Simulation summary

Crystal; System; Theory; Remark; Result
amorphous In-Zn-O with In:Zn = 2:1; "In atom (with a share of the trapped electrons; neighbours O at 2.08, 2.22, 2.36 and 2.56 Å; nearest metal Zn at 3.11 Å; 2.16 Å from the defect) at interstitial H (charge -1; as a hydroxyl; nearest metals In at 2.2 Å, In at 2.5 Å, Zn at 2.5 Å, In at 2.9 Å and Zn at 3.2 Å)"; LAK on r²SCAN geometries; "such values missed their lab check, which had only other elements; a learned potential made the glass; it may ionize in a larger cell; metals trap two of the electrons, and in HSE06 such forms are almost never as stable as charge +1"; "¹¹⁵In NQCC (C_Q) -340 MHz; EFG asymmetry parameter η 0.42"
amorphous In-Ga-O with In:Ga = 1:2; "In atom (bonded to 6 O; to 7 O without the defect; 2.45 Å from the defect) at an O vacancy (charge +2; the missing O was bonded to 2 In and 2 Ga; nearest metals In at 2.0 Å, Ga at 2.3 Å, Ga at 2.4 Å, In at 2.5 Å and In at 3.5 Å)"; LAK on r²SCAN geometries; "such values missed their lab check, which had only other elements; a learned potential made the glass"; ¹¹⁵In NQCC (C_Q) -148 MHz
amorphous In-Ga-Zn-O (In:Ga:Zn = 3:2:1); "In atom (bonded to 6 O; 3.66 Å from the defect) at an O vacancy holding one H (charge -1; as H on metal; the missing O was bonded to 1 In, 2 Ga and 1 Zn; nearest metals Ga at 1.8 Å, In at 1.9 Å, Ga at 2.3 Å, Zn at 2.3 Å and Ga at 3.5 Å)"; r²SCAN; "such values missed their lab check, which had only other elements; a learned potential made the glass; metals trap two of the electrons, and in HSE06 such forms are almost never as stable as charge +1"; "¹¹⁵In NQCC (C_Q) -118 MHz; EFG asymmetry parameter η 0.18"
a-In2O3; In atom (bonded to 5 O at 2.08 to 2.16 Å), quenched sample no. 7, free of defects; HSE06 on r²SCAN geometries; "such values missed their lab check, which had only other elements; a learned potential made the glass"; ¹¹⁵In NQCC (C_Q) 179 MHz
amorphous In-Ga-Zn-O (In:Ga:Zn = 3:1:1); In atom (bonded to 5 O at 2.10 to 2.26 Å), quenched sample no. 8, free of defects; HSE06 on r²SCAN geometries; "such values missed their lab check, which had only other elements; a learned potential made the glass"; ¹¹⁵In NQCC (C_Q) -174 MHz
amorphous In-Ga-Zn-O (In:Ga:Zn = 4:1:1); "In atom (bonded to 5 O; 3.08 Å from the defect) at an O vacancy holding one H (charge +1; as H on metal; the missing O was bonded to 3 In; nearest metals In at 2.1 Å, In at 2.3 Å, In at 2.5 Å, In at 3.1 Å and In at 3.2 Å)"; HSE06 on r²SCAN geometries; "such values missed their lab check, which had only other elements; a learned potential made the glass"; ¹¹⁵In NQCC (C_Q) 341 MHz
amorphous In-Ga-O with In:Ga = 1:1; In atom (bonded to 5 O at 2.04 to 2.32 Å), quenched sample no. 7, free of defects; HSE06 on r²SCAN geometries; "such values missed their lab check, which had only other elements; a learned potential made the glass"; ¹¹⁵In NQCC (C_Q) -435 MHz
amorphous In-Ga-O with In:Ga = 2:1; "In atom (bonded to 6 O; 3.41 Å from the defect) at interstitial H (charge +1; as a hydroxyl; nearest metals In at 2.5 Å, In at 2.6 Å, In at 2.7 Å, In at 2.7 Å and Ga at 3.2 Å)"; LAK on r²SCAN geometries; "such values missed their lab check, which had only other elements; a learned potential made the glass"; ¹¹⁵In NQCC (C_Q) 308 MHz
amorphous In-Zn-O with In:Zn = 1:2; "In atom (bonded to 6 O; 3.25 Å from the defect) at an O vacancy (charge +2; the missing O was bonded to 2 In and 2 Zn; nearest metals Zn at 2.2 Å, Zn at 2.7 Å, In at 2.8 Å, In at 3.0 Å and Zn at 3.1 Å)"; r²SCAN; "such values missed their lab check, which had only other elements; a learned potential made the glass"; "¹¹⁵In NQCC (C_Q) 282 MHz; EFG asymmetry parameter η 0.51"
amorphous In-Ga-Zn oxide (In:Ga:Zn = 10:1:1); "In atom (bonded to 6 O; 3.68 Å from the defect) at an O vacancy holding one H (charge -1; as H on metal; the missing O was bonded to 3 In; nearest metals In at 1.8 Å, In at 2.2 Å, In at 2.2 Å, In at 2.9 Å and In at 3.6 Å)"; HSE06 on r²SCAN geometries; "such values missed their lab check, which had only other elements; a learned potential made the glass; it may ionize in a larger cell; metals trap two of the electrons, and in HSE06 such forms are almost never as stable as charge +1"; ¹¹⁵In NQCC (C_Q) -237 MHz
amorphous In-Ga-Zn-O (In:Ga:Zn = 2:1:1); "In atom (bonded to 5 O; to 6 O without the defect; 3.84 Å from the defect) at an O vacancy with one H 2.1 Å away (charge -1; as H on metal; the missing O was bonded to 2 In and 1 Ga; the metals nearest to the vacant site are Ga at 1.5 Å, In at 1.7 Å, In at 2.3 Å, Ga at 3.8 Å and In at 3.9 Å)"; LAK on r²SCAN geometries; "such values missed their lab check, which had only other elements; a learned potential made the glass; metals trap two of the electrons, and in HSE06 such forms are almost never as stable as charge +1"; ¹¹⁵In NQCC (C_Q) 268 MHz
amorphous In-Ga-Zn-O (In:Ga:Zn = 2:1:3); "In atom (bonded to 5 O; to 6 O without the defect; 2.62 Å from the defect) at an O vacancy (charge +2; the missing O was bonded to 1 In, 1 Ga and 2 Zn; nearest metals Zn at 2.2 Å, Ga at 2.3 Å, Zn at 2.4 Å, In at 2.6 Å and Zn at 3.4 Å)"; r²SCAN; "such values missed their lab check, which had only other elements; a learned potential made the glass"; "¹¹⁵In NQCC (C_Q) 193 MHz; EFG asymmetry parameter η 0.45"
amorphous In-Ga-O with In:Ga = 3:1; "In atom (bonded to 5 O; to 6 O without the defect; 3.23 Å from the defect) at interstitial H (charge +1; as a hydroxyl; nearest metals In at 2.6 Å, In at 2.6 Å, In at 2.6 Å, In at 2.8 Å and In at 3.2 Å)"; LAK on r²SCAN geometries; "such values missed their lab check, which had only other elements; a learned potential made the glass; includes a lasting rearrangement of the glass"; ¹¹⁵In NQCC (C_Q) -354 MHz
amorphous In-Zn-O with In:Zn = 5:1; "In atom (bonded to 5 O; 3.96 Å from the defect) at an O vacancy (charge 0; the missing O was bonded to 3 In and 1 Zn; nearest metals In at 2.1 Å, Zn at 2.1 Å, In at 2.1 Å, In at 2.4 Å and In at 3.8 Å)"; r²SCAN; "such values missed their lab check, which had only other elements; a learned potential made the glass; it may ionize in a larger cell"; "¹¹⁵In NQCC (C_Q) -204 MHz; EFG asymmetry parameter η 0.78"
amorphous In-Ga-Zn-O (In:Ga:Zn = 3:1:2); "In atom (bonded to 5 O; 3.40 Å from the defect) at interstitial H (charge -1; as a hydroxyl; nearest metals Ga at 2.3 Å, Zn at 2.6 Å, In at 2.7 Å, Ga at 2.8 Å and In at 2.8 Å)"; r²SCAN; "such values missed their lab check, which had only other elements; a learned potential made the glass; it may ionize in a larger cell; metals trap two of the electrons, and in HSE06 such forms are almost never as stable as charge +1"; "¹¹⁵In NQCC (C_Q) 234 MHz; EFG asymmetry parameter η 0.42"
amorphous In-Ga-Zn-O (In:Ga:Zn = 1:1:2); "In atom (bonded to 6 O; 2.34 Å from the defect) at an O vacancy (charge +2; the missing O was bonded to 2 In and 2 Zn; nearest metals Zn at 1.8 Å, In at 2.3 Å, In at 2.3 Å, Zn at 2.8 Å and Ga at 3.3 Å)"; r²SCAN; "such values missed their lab check, which had only other elements; a learned potential made the glass"; "¹¹⁵In NQCC (C_Q) -247 MHz; EFG asymmetry parameter η 0.78"